DFT results

At the GGA-PBE level, ordered Hf0.5Ti0.5O2 (P-4m2, #115) (remark: without LO-TO splitting) shows a highest zone-center phonon frequency of 676 cm⁻¹.

At the Stillinger-Weber (force field) level, ordered Hg0.5Zn0.5S (P3m1, #156) (remark: without LO-TO splitting) shows a highest zone-center phonon frequency of 449 cm⁻¹.